Computed values

Sc₆SnP₂S₃ (C2/m, No. 12) | r²SCAN | real part of the dielectric function at 633 nm: 4.1 | imaginary part of the relative permittivity at 633 nm: 11
Ti₃Nb₃Al₂ (Pmmm, No. 47) | r²SCAN | real part of the dielectric function at 633 nm: 0.30 | imaginary part of the relative permittivity at 633 nm: 29
Y₆BiAs₃S₂ (C2/m, No. 12) | r²SCAN | real part of the dielectric function at 633 nm: 6.1 | imaginary part of the relative permittivity at 633 nm: 4.5
SrPd2GaAl (P4/nmm) | r²SCAN | real part of the dielectric function at 633 nm: -13 | imaginary part of the relative permittivity at 633 nm: 9.8
Ti₆C₃O₂ (C2/m, No. 12) | r²SCAN | real part of the dielectric function at 633 nm: -3.4 | imaginary part of the relative permittivity at 633 nm: 15
La₂Ir₂In₃ (C2/m, No. 12) | r²SCAN | real part of the dielectric function at 633 nm: 3.3 | imaginary part of the relative permittivity at 633 nm: 17
Fe₂CrGa (F-43m, No. 216) | r²SCAN | real part of the dielectric function at 633 nm: -2.1 | imaginary part of the relative permittivity at 633 nm: 21
CaPd₆Bi₆ (Immm, No. 71) | r²SCAN | real part of the dielectric function at 633 nm: -9.0 | imaginary part of the relative permittivity at 633 nm: 25
La₂NiPt₃P₄ (P-4m2, No. 115) | r²SCAN | real part of the dielectric function at 633 nm: 4.4 | imaginary part of the relative permittivity at 633 nm: 14
Sr₃In₂Ga₄ (C2/m, No. 12) | r²SCAN | real part of the dielectric function at 633 nm: -2.8 | imaginary part of the relative permittivity at 633 nm: 17
ThHg2 (P63/mmc) | r²SCAN | real part of the dielectric function at 633 nm: -6.3 | imaginary part of the relative permittivity at 633 nm: 31
CaYIn₂ (Fm-3m, No. 225) | r²SCAN | real part of the dielectric function at 633 nm: 5.8 | imaginary part of the relative permittivity at 633 nm: 28
WCo₃ (Pm-3m, No. 221) | r²SCAN | real part of the dielectric function at 633 nm: 5.2 | imaginary part of the relative permittivity at 633 nm: 65
YMg₄Ni₂ (P4₂/mnm, No. 136) | r²SCAN | real part of the dielectric function at 633 nm: -5.9 | imaginary part of the relative permittivity at 633 nm: 19
SrLaMg₂Ni (P4/mmm, No. 123) | r²SCAN | real part of the dielectric function at 633 nm: 1.4 | imaginary part of the relative permittivity at 633 nm: 13
Hf₆ZnSb₂ (P-62m, No. 189) | r²SCAN | real part of the dielectric function at 633 nm: 3.5 | imaginary part of the relative permittivity at 633 nm: 22
Zr₅BiAs₂ (I4/mcm, No. 140) | r²SCAN | real part of the dielectric function at 633 nm: -0.76 | imaginary part of the relative permittivity at 633 nm: 17
Ru₅Al₄Si (P4/mmm, No. 123) | r²SCAN | real part of the dielectric function at 633 nm: -1.0 | imaginary part of the relative permittivity at 633 nm: 3.5
YNi₂Al₃ (Cmcm, No. 63) | r²SCAN | real part of the dielectric function at 633 nm: 2.6 | imaginary part of the relative permittivity at 633 nm: 14
LaRhZn₃ (P2₁/m, No. 11) | r²SCAN | real part of the dielectric function at 633 nm: -1.2 | imaginary part of the relative permittivity at 633 nm: 22
YAg₈Zn₄ (I4/mmm, No. 139) | r²SCAN | real part of the dielectric function at 633 nm: -18 | imaginary part of the relative permittivity at 633 nm: 11
YMg3Rh4 (P4/mmm) | r²SCAN | real part of the dielectric function at 633 nm: -3.4 | imaginary part of the relative permittivity at 633 nm: 15
Mg₂Au₅Zn (Pbam, No. 55) | r²SCAN | real part of the dielectric function at 633 nm: -19 | imaginary part of the relative permittivity at 633 nm: 13
BiPd₂O₄ (P-1, No. 2) | r²SCAN | real part of the dielectric function at 633 nm: 11 | imaginary part of the relative permittivity at 633 nm: 6.9